Computed values

## t-HfO2 (101) slab in vacuum (P42/nmc, 8 cation layers), (a, b, c) = (3.6, 3.6, 5.2) Å for indexing, 2:1 F-for-O exchange on both faces, 4 O replaced per face per 45 Å² cell
LDA on r²SCAN+rVV10 geometries results
remark: not checked against measurements; it may have no barrier to the lower form; only metastable
absolute vacuum-level difference between the two surfaces: 0.04 eV